the gas-phase protolysis SnCl4 + CH3C(O)OH → Sn(CH3C(O)O)Cl3 + HCl / transition-state theory with Eckart tunneling on CCSD(T)//ωB97X-D3(BJ) (remark: the same calculation in ωB97M-V missed its lab check on rates; its basis overbinds saddles with such heavy atoms, so the barrier is probably too low) / log10 of the rate constant in cm³ molecule⁻¹ s⁻¹ (100 °C, high-pressure limit): -20.1 / log10 of the rate constant in cm³ molecule⁻¹ s⁻¹ (200 °C, high-pressure limit): -18.9 / log10 of the rate constant in cm³ molecule⁻¹ s⁻¹ (300 °C, high-pressure limit): -18.1 / log10 of the rate constant in cm³ molecule⁻¹ s⁻¹ (400 °C, high-pressure limit): -17.5